First-principles data

Pb3Ga10GeO20 in C2/m / r²SCAN / theoretical energy band gap: 3.5 eV